Computed values

At the r²SCAN+SOC level, Ga2P2Sr [R-3m] (remark: The undoped crystal's own electrons and holes change the coefficient by 10 μV/K or more up to 10¹⁸ per cm³ at 600 K and up to 10¹⁹ at 900 K, and the second set's often at heavier doping and lower temperature too. Those values hang on the gap, and on giving electrons and holes the same relaxation time. r2SCAN usually makes a gap too narrow. HSE06 gives these bands a gap of 0.56 eV) shows a undoped Seebeck coefficient with scattering by density of states (300 K) of 489 μV/K, a undoped Seebeck coefficient with scattering by density of states (600 K) of 255 μV/K and a undoped Seebeck coefficient with scattering by density of states (900 K) of 179 μV/K. At the r²SCAN+rVV10 level, diantimony triselenide (Sb2Se3) [R-3c] shows an energy above hull of 115 meV/atom, a cohesive energy of 2.91 eV/atom, a density of 5.36 g/cm³ and a formation energy with spin-orbit coupling of -0.164 eV/atom. In experiments on Sb2Se3 (Pnma), the cohesive energy is 2.82 eV per atom (heats of formation) and the formation enthalpy is -128.7 kJ/mol (298.15 K). In experiments on Sb2Se3 (orthorhombic, Pnma), the density is 5.81 g/cm³ (298 K). According to r²SCAN+rVV10, disodium tin hexahydroxide (Na2Sn(OH)6) [R-3] (remark: has imaginary modes; without LO-TO splitting) has a highest zone-center phonon frequency of 3751 cm-1. According to DFT (r2SCAN), Ba7Pt(BO3)6 [R-3] (at 300 K) has a median free path (heat carriers) of 23 nm, a median speed (heat carriers) of 2.0 km/s and a median lifetime (heat carriers) of 9.1 ps.